First-principles data

Calculations on the strontium osmium rhodium oxide Sr2OsRhO6 in R-3 with PBEsol yield a volume of 12.1 Å³ per atom.

With PBEsol, we obtain for the potassium ruthenium oxide K4RuO4 in C2/m (remark: doubtful: the gap is so narrow that the bands may be inverted) a hole mass (harmonic mean over directions) of 7.414 m_e.

Calculations on Nb2MoS4Se2 in P-6m2 with LDA yield a density of states within about 0.2 eV of the Fermi level of 0.660 states/eV per atom.

Calculations on the lithium cadmium silicide Li2CdSi in Fm-3m with r2SCAN yield a volume of 15.8 Å³ per atom.

With SOGGA, we obtain for CsAs4N3O6 in P6/mmm a mean electronic relative permittivity of 3.541, an onset of strong absorption (10 per μm) of 3.809 eV, a reflectance at 589 nm of 12.82 %, a refractive index at 589 nm of 2.115, an extinction coefficient at 589 nm of 0.000 and a refractive index at 193 nm of 1.986.

Calculations on HoIr3Cu2 in P6/mmm (on the lattice of HoCo3Cu2) with HSE06 yield a density of states within about 0.2 eV of the Fermi level of 0.937 states/eV per atom, a spin polarisation near the Fermi level of -60.25 % and a largest spin moment on one atom of 3.671 μB.

Calculations on the V-Al-Fe compound VAl2Fe in Cmme with PBEsol yield a volume of 12.9 Å³ per atom.

Calculations on LaCu2BiO2Te2 in Cmm2 with r2SCAN yield a median energy of the optical transitions of 3.654 eV.

With PBEsol, we obtain for RaSiCl6 in R-3 a volume of 24.0 Å³ per atom.

Calculations on the vanadium manganese silicide VMn2Si in P4/mmm with TM yield a net magnetic moment of 0.24 μB per atom.

Calculations on stannite CZTSe (sheared by +2.25% between the [110] and [001] axes) with PBEsol yield a calculated band gap of 0.00 eV. Experimentally, unstrained Cu2ZnSnSe4 (kesterite, I-4) has a band gap of 1.05 eV (direct, at zone centre, diffuse reflectance and transmission).

With HSE06+D3, we obtain for CTe2 in P42/mnm a calculated band gap of 1.66 eV.